{"compound": "Hg2Nb2O7", "space_group": "Fd-3m, No. 227", "method": "r2SCAN", "energy of formation [eV per atom]": -2.00}
{"compound": "ScRu3Al2", "space_group": "P-3m1", "method": "r2SCAN", "energy of formation [eV per atom]": -0.66}
{"compound": "Na3CuO2", "space_group": "P4_2/mnm, No. 136", "method": "r2SCAN", "energy of formation [eV per atom]": -1.26}
{"compound": "Cu2TeS2", "space_group": "C2/m, No. 12", "method": "r2SCAN+rVV10", "energy of formation [eV per atom]": 0.00}
{"compound": "ScZr6N8", "space_group": "Fm-3m, No. 225", "method": "r2SCAN", "energy of formation [eV per atom]": -1.90}
{"compound": "Tm3Ru2Ge3", "space_group": "Cmcm, No. 63", "method": "r2SCAN", "energy of formation [eV per atom]": -0.87}
{"compound": "Au3HfTe4", "space_group": "P-43m", "method": "r2SCAN", "energy of formation [eV per atom]": -0.39}
{"compound": "La3CoZn", "space_group": "Pmc2_1, No. 26", "method": "r2SCAN", "energy of formation [eV per atom]": -0.08}